PET-OMat-S (machine-learned potential) run on ZrSiC₂ in P3m1, #156, P3m1-type order, 25% pairs of dissimilar atoms finished: relative energy E_rel (reference: P63mc ordering) = -92.95 meV atom⁻¹
optB88-vdW run on NbSiC₂ in P3m1, #156, P3m1-type order, 12% pairs of dissimilar atoms (remark: doubtful: it includes the strain energy of another functional's geometry) finished: relative energy E_rel (reference: P63mc ordering) = -144.5 meV atom⁻¹